compound; symmetry; system; functional; remark; result
Ni3Sn-type AlLa3; No. 194; r2SCAN lattice parameters and atomic positions; HSE06 + Boltzmann transport with a constant relaxation time; "the same calculation in r2SCAN missed its lab check on Hall coefficients for a constant mean free path; a component's sign depends on the scattering that is assumed"; "weak-field ordinary Hall coefficient at 295 K with the magnetic field along the a axis 0.041 ×10⁻¹⁰ m³/C; normal Hall coefficient at 295 K in a weak magnetic field parallel to c (negative for n-type conduction) -3.33 ×10⁻¹⁰ m³/C; orientation-averaged normal Hall coefficient at 295 K (low field, negative for n-type conduction) -1.08 ×10⁻¹⁰ m³/C"
bare W(110) surface; -; "tetrakis(ethylmethylamido)hafnium adsorbed on a full inhibitor layer of butylphosphonic acid (bound by BuPO3H2 → PC4H10O3* + ½ H2; 5.4 per nm²), A = 1.48 nm² per cell"; r²SCAN+rVV10; -; "interatomic distance of the closest molecule–inhibitor hydrogen–hydrogen pair 2.20 angstrom; height of the precursor's Hf relative to the undisturbed layer's topmost non-H atom 3.0 angstrom; net Bader charge of the adsorbed molecule 0.01 e"
W–O bond-breaking reaction of the WO3 model cluster WO2(OH)-OWO2OH with AcOH in water; -; 3 added explicit waters, c(etchant) = 1 mol/L, via initial addition of the new group to the metal; ωB97M-V/SMD//B3LYP-D4; "this method missed its lab check; rough, as its top isn't a saddle; the metal has fewer neighbors than in many solids, so may react far more easily than its film; the metal may hold too few waters; ωB97M-V's barriers on metals are below measured ones; forms with a further bridge, which can be much lower, were left out"; "gas-phase ΔE_el part of the activation Gibbs energy at 25 °C 65.5 kJ/mol; continuum solvation contribution to ΔG‡ at 25 °C -12.6 kJ/mol; vibrational zero-point term in the activation Gibbs energy at T = 25 °C -3.6 kJ/mol; thermal enthalpy term in the activation free energy at 25 °C -3.0 kJ/mol; entropic component of the activation free energy (−TΔS, 25 °C) 6.7 kJ/mol"
rock salt AlN with compensating vacancies on 4.17% of the cation sites and compensating vacancies on 4.17% of the N sites; -; fully relaxed Al46N46 supercell; r²SCAN; -; unit-cell parameter a 4.052 angstrom
gaseous SiH3F; -; name: fluorosilane; binary-encounter-Bethe (BEB) theory on Hartree-Fock orbitals with an ωB97M-V threshold; not checked against measurements; "Maxwell-averaged electron ionisation rate coefficient ⟨σv⟩ at T_e = 2 eV 5.3e-17 m³/s; Maxwell-averaged electron ionisation rate coefficient ⟨σv⟩ at T_e = 3 eV 6e-16 m³/s; Maxwell-averaged electron ionisation rate coefficient ⟨σv⟩ at T_e = 5 eV 4.9e-15 m³/s; Maxwell-averaged electron ionisation rate coefficient ⟨σv⟩ at T_e = 10 eV 3e-14 m³/s"
one Pt atom on a free-standing trigonal-prismatic (1H) MoS2 monolayer with two adjacent S top-bottom pairs missing; -; adsorbed state, 77-atom supercell of the sheet; HSE06+rVV10 on r²SCAN+rVV10 geometries; -; "highest occupied level relative to vacuum on the atom side -6.06 eV; LUMO level, with the atom-side vacuum level as zero -4.97 eV"
P4mm BaTiO3(001) ferroelectric capacitor with MoO2-terminated SrMoO3(001) top and bottom electrodes in short circuit; -; 17 cation planes thick, ending in BaO, cubic perovskite SrMoO3 strained to fit the film, abrupt single-domain model, planes counted from the interface that the polarization points away from; r²SCAN+rVV10; not checked against measurements; "plane-resolved DOS at E = E_F in cation plane no. 1 0.014 per eV per cation; plane-resolved DOS at E = E_F in cation plane no. 2 0.11 per eV per cation; plane-resolved DOS at E = E_F in cation plane no. 3 0.0014 per eV per cation; plane-resolved DOS at E = E_F in cation plane no. 4 0.012 per eV per cation; plane-resolved DOS at E = E_F in cation plane no. 5 0.00015 per eV per cation; plane-resolved DOS at E = E_F in cation plane no. 6 0.0066 per eV per cation"
non-crystalline InGaZnO4; -; "Ga atom (bonded to 5 O; 3.89 Å from the defect) at an O vacancy holding one H (charge -1; as H on metal; the missing O was bonded to 2 In and 1 Ga; nearest metals In at 1.9 Å, In at 2.5 Å, Ga at 3.1 Å, Ga at 3.7 Å and Ga at 3.8 Å)"; r²SCAN; "such values missed their lab check; a learned potential made the glass; it may ionize in a larger cell; metals trap two of the electrons, and in HSE06 such forms are almost never as stable as charge +1"; "NQCC C_Q for Ga-71 17.9 MHz; EFG asymmetry parameter η 0.34"
single-atom F adsorbate on the Mo(111) facet; -; -; optB88-vdW//rev-vdW-DF2; the same calculation in rev-vdW-DF2 missed its lab check; "E_ads (negative if bound) -5.37 eV; formation energy ΔE_f with respect to gaseous HF and H2 -1.57 eV"
methylated amorphous SiO2 (a model of SiOCH), with 2.8 Si-CH3 and 1.4 OH per nm², carrying the product of O-H* + Ru(PhEt)(Et-chd) → O-Ru(PhEt)(Et-chd·H)*; -; reaction Ru(PhEt)(Et-chd·H)* + H2 → RuH(PhEt)(Et-chd·H)* + H* (with that H on an atom that held the fragment), A = 1.45 nm² per cell; rev-vdW-DF2//r²SCAN+rVV10; "not checked against measurements; a product has no bond to the surface, and might desorb; one patch of a glass that a learned potential made; other bonds change too; the slab may have a lower form"; final-state energy with products adsorbed, relative to reactants at infinite separation -0.62 eV
gas-phase dissociative ionization e⁻ + ZrMe(OMe) → Zr(OMe)⁺ + CH3 + 2 e⁻; -; -; r²SCAN-D4//ωB97X-D3(BJ); "not checked against measurements; a ground state's spin is unsure"; E_th (thermochemical, 0 K) 8.62 eV
bare monoclinic WO3(001); -; ordered monolayer of the thiol C12H26S (R-SH → RS* + H*, R = dodecyl, H* on a surface anion), 3.69 molecules per nm², 2 per cell; rev-vdW-DF2; "this kind of calculation missed its lab check; protons moved, so the layer isn't quite the equation's product"; film thickness from the topmost atom of the uncoated substrate to the topmost atom of the monolayer, ignoring hydrogen 10.7 angstrom
fluorite CaF2; -; S_F defect; r²SCAN with HSE06 band edges; "the host's gap may be too narrow; this method missed its lab check"; "(+1/0) level relative to the valence band maximum 3.66 eV; (+1/0) level's depth below the conduction band minimum 5.79 eV; (0/−1) level relative to the valence band maximum 4.84 eV; (0/−1) level's depth below the conduction band minimum 4.61 eV"
Br-Ge(100) surface (2×1, 1 Br on each dimer atom); -; "etch step (*Ge)2GeBr2 + HBr(g) → (*Ge)GeBr3 + *GeH (HBr breaking the Ge-Ge back bond; once the site has reacted with 1 Br2), simulation cell of 1.28 nm²"; RPBE//r²SCAN+rVV10; "not checked against measurements; includes the strain of a crowded layer; one ligand starts as a bridge to another atom; other bonds change too"; energy of the product state with respect to the non-interacting reactants 2.17 eV
NH3 adsorbed on bare RuO2(110); -; coverage 0.85 per nm², intact; vdW-DF2; -; shortest bond from adsorbate N to surface Ru 2.21 angstrom
uncovered monoclinic ZrO2 (-111); -; ligand transfer O* + NbCl5 → O-NbCl4* + Cl*, which hands Cl to a top Zr atom (originally bonded to 6 O), surface area of 1.33 nm² per cell; rev-vdW-DF2//r²SCAN+rVV10; "not checked against measurements; the ligand ends on another atom"; reaction energy from the separated reactants to the product, at the best site found -3.30 eV
4H-SiC; No. 186; P_C-O_i complex, 4H polytype, charge -1, Cs symmetry, local vibrational mode: the only one found about its light atoms, mainly a stretch of Si-O; r²SCAN; the structure may be metastable in r2SCAN; "Δω_harm (¹⁶O → ¹⁸O at the defect O) -21.4 1/cm; isotope shift of the harmonic wavenumber (¹³C in place of ¹²C at a nearby C) -6.0 cm-1"
gaseous Ni(OMe)2; -; name: dimethoxonickel; binary-encounter-Bethe (BEB) theory on Hartree-Fock orbitals with an ωB97M-V threshold; "not checked against measurements; its ionization threshold is unsure; Hartree-Fock's electronic state may differ from DFT's"; "σ_max (total electron-impact ionization) 11.3 Å²; energy of the electron-impact ionisation cross-section maximum 92 eV"
the aqueous conversion of [Ru(NH2OH)(OH)(H2O)4]²⁺ (octahedral, doublet, ligand bound by 1 amine N, protonated at O on N) to [Ru(NH2OH)(OH)(H2O)4]²⁺ (octahedral, doublet, ligand bound by 1 O on N, protonated at amine N); -; ligand, in any protonation state: hydroxylamine; LC-ωPBE-D3(BJ)/SMD//B3LYP-D4 with no outer waters; not checked against measurements; change in standard Gibbs free energy at 25 °C 7.3 kJ/mol
gaseous Se(CF3)Cl; -; name: chloro(trifluoromethyl)selenium; ωB97X-D3(BJ); -; "ZPE correction 0.430 eV; lowest harmonic wavenumber ν̃_min 55 1/cm; highest harmonic vibrational frequency 1208 1/cm"
the gas-phase dissociation SiHCl → SiCl + H; -; -; ωB97M-V//ωB97X-D3(BJ); not checked against measurements; D_0 3.14 eV
gas-phase oxidative-addition pathway from IrH(CO)3 + HCl to IrH2Cl(CO)3; -; -; r²SCAN-D4//ωB97X-D3(BJ); the same calculation in ωB97M-V missed its lab check on activation energies; ΔH‡ (298 K, singlet path, vs. separated reactants) 21.9 kJ/mol
gas-phase reaction P(OMe)3 + NH3 → P(NH2)(OMe)2 + MeOH; -; -; transition-state theory on ωB97M-V//PBE0-D3(BJ); "not checked against measurements; the barrier from the reactants' complex may be much higher"; "log10 of the pseudo-first-order rate coefficient (s⁻¹) at 200 °C under 100 Pa of the co-reactant -20.0; log10 of the pseudo-first-order rate coefficient (s⁻¹) at 300 °C under 100 Pa of the co-reactant -16.2; log10 of the pseudo-first-order rate coefficient (s⁻¹) at 400 °C under 100 Pa of the co-reactant -13.5"
gaseous Sb(CF3)⁻; -; doublet, anion of: (trifluoromethyl)antimony; ωB97X-D3(BJ); -; "Sb partial atomic charge (Hirshfeld) -0.58 e; Hirshfeld charge of the trifluoromethyl group -0.42 e; spin population (Hirshfeld) of the antimony atom 0.94; Hirshfeld ρ_spin(CF3) 0.06"
reaction Ir(acac)(CO)2* + O* → Ir(CO)2* + CH3C(O)2CHC(CH3)O* on Ir(111); -; acac: acetylacetonate; RPBE//rev-vdW-DF2; "the path may rise further; only an estimate, as no saddle converged"; barrier height from the separately adsorbed reactants 2.29 eV
monoclinic HfO2; P21/c; interstitial O next to interstitial O, charge +2, C1 symmetry, atom: the defect's O with the longer distance to its nearest O, with 1 O and 3 Hf as neighbours; r²SCAN; -; "on-site force constant along the stiffest axis (all other atoms fixed) 25.5 eV/Å²; on-site IFC (intermediate axis, other atoms fixed) 10.5 eV/Å²; smallest eigenvalue of the on-site force-constant matrix with all other atoms held fixed 3.83 eV/Å²"
gas-phase reaction TaH(OEt)4 → Ta(OEt)3 + EtOH; -; -; transition-state theory on r²SCAN-D4//PBE0-D3(BJ); "not checked against measurements; the saddle lies below the separated products"; "base-10 logarithm of the high-pressure limiting rate constant (in s⁻¹) at 200 °C -12.4; base-10 logarithm of the high-pressure limiting rate constant (in s⁻¹) at 300 °C -7.9; base-10 logarithm of the high-pressure limiting rate constant (in s⁻¹) at 400 °C -4.7"
amorphous phase of In-Ga-Zn-O with 2:1:1 cation stoichiometry; -; Zn atom (bonded to 4 O at 1.92 to 2.04 Å), quenched sample no. 4, free of defects; r²SCAN; "such values missed their lab check; a learned potential made the glass"; "zinc-67 quadrupolar coupling C_Q -19.2 MHz; EFG asymmetry parameter η 0.09"
(010)-oriented monoclinic ZrO2 between two (001)-oriented TiN electrodes with O added at an areal density of 5.5 nm⁻²; -; model's 6 Zr atoms bonded to six O in the monoclinic ZrO2(010) in a stack; PBEsol on r²SCAN geometries; "atoms' shifts narrowly missed their lab check; one small model of the interface; the shift's zero is unsure by a few tenths of an eV"; "mean Zr 3d binding energy shift in the initial-state approximation with respect to the average line position in monoclinic ZrO2(010) at 3 to 5.5 Å from the metal -0.23 eV; min. initial-state Zr 3d BE shift vs. the mean line in m-ZrO2(010) at 3–5.5 Å from the metal -0.44 eV; maximum initial-state Zr 3d core-level shift relative to the mean line in monoclinic ZrO2(010) at 3 to 5.5 Å from the metal 0.06 eV"
β-Si3N4(0001) surface with OH and NH densities of 6.0 and 6.0 nm⁻², respectively; -; bis(cyclopentadienyl)dihydridomolybdenum adsorbed, A = 1.50 nm² per cell; transition-state theory on rev-vdW-DF2//r²SCAN+rVV10; "not checked against measurements; the slab has a lower form"; "Arrhenius activation energy for molecular desorption (250 °C) 0.61 eV; log10 k_des (k_des in s⁻¹) for desorption of the intact molecule at 150 °C 9.9; log10 k_des (k_des in s⁻¹) for desorption of the intact molecule at 250 °C 11.4; log10 k_des (k_des in s⁻¹) for desorption of the intact molecule at 350 °C 12.3; log10 k_des (k_des in s⁻¹) for desorption of the intact molecule at 450 °C 12.9"
monoclinic (P21/c) ZrO2 with Yb on 18.8% of the cation sites and compensating vacancies on 4.69% of the O sites; -; stress-free, one quasi-random Zr26Yb6O61 cell; LDA; "not checked against measurements; the monoclinic phase is strongly distorted"; "shortest lattice parameter of the pseudocubic cell 5.143 angstrom; b_pc (a_pc ≤ b_pc ≤ c_pc) 5.145 angstrom; length of the longest pseudocubic cell edge 5.268 angstrom"
the gas-phase dissociative electron attachment e⁻ + WCl5(NH2) → WCl5⁻ + NH2; -; -; PBE0-D3(BJ)//ωB97X-D3(BJ); not checked against measurements; E_th (thermochemical, 0 K) -1.04 eV